Computed values

At the r2SCAN level, ScRh₆GeP₃ (P-6) shows a total magnetic moment per atom of 0.00 μ_B/atom.
At the r2SCAN level, Hg₂ZnS₃ (Cmc2₁) shows a total magnetic moment per atom of 0.00 μ_B/atom.
At the r2SCAN level, C15b YMgNi₄ (remark: the magnetic order is undecided) shows a total magnetic moment per atom of 0.08 μ_B/atom.
According to r2SCAN, YPO₄ (P2₁/c) has a total magnetic moment per atom of 0.00 μ_B/atom.
At the HSE06+D3 level, P (C2/m) shows a total magnetic moment per atom of 0.00 μ_B/atom.
At the r2SCAN level, YCuW2O8 (P2/c) shows a total magnetic moment per atom of 0.00 μ_B/atom.
At the PBEsol level, CoScTe (F-43m) shows a total magnetic moment per atom of 0.00 μ_B/atom.
At the HSE06+D3 level, CdSnI4 (P2/m) shows a total magnetic moment per atom of 0.00 μ_B/atom.